Simulation summary

YRh₂Zn₃ intermetallic [#191] / r2SCAN+SOC / electronic DOS in a window of about ±0.4 eV centered on the Fermi energy: 0.573 states/eV per atom
SrPd₂Al intermetallic [#166], Ca_Sr defect, 1/8 substitution / hybrid DFT (HSE06) / electronic DOS in a window of about ±0.4 eV centered on the Fermi energy: 0.374 states/eV per atom
B2 rhodium aluminide [#221], Sb_Al defect, 1/16 substitution / DFT (PBEsol) / electronic DOS in a window of about ±0.4 eV centered on the Fermi energy: 0.475 states/eV per atom
TaW2Mo [Fm-3m] / DFT (r2SCAN) / electronic DOS in a window of about ±0.4 eV centered on the Fermi energy: 0.417 states/eV per atom
Y₆AuAg₅ intermetallic [#10], Hg_Au defect, 1/4 substitution / HISS / electronic DOS in a window of about ±0.4 eV centered on the Fermi energy: 0.519 states/eV per atom
ScMo₂Al₃In intermetallic [#42] / DFT (PBEsol) / electronic DOS in a window of about ±0.4 eV centered on the Fermi energy: 0.507 states/eV per atom / G_VRH: 81.82 GPa / Hill Young's modulus E_H: 205.0 GPa / maximum zone-centre phonon frequency ω_max of the modelled cell: 385.8 cm-1 / mixing enthalpy with respect to I4/mmm ScMo₂Al₄ and I4/mmm ScMo₂In₄: 15.58 meV per atom / VRH Poisson's ratio: 0.253
Mg₁₀LaPd₂ intermetallic [#2] / DFT (r2SCAN) / electronic DOS in a window of about ±0.4 eV centered on the Fermi energy: 0.490 states/eV per atom
FeIr₄Co₃ intermetallic [#139], Ir_Co⁰ defect (next to 4 Fe and 8 Ir), supercell size: 32 atoms / DFT (r2SCAN) / electronic DOS in a window of about ±0.4 eV centered on the Fermi energy: 1.159 states/eV per atom / degree of spin polarisation around E_F: -5.40 % / net spin magnetic moment per cell: 39.34 μ_B / maximum spin magnetic moment on a single atom: 3.158 μ_B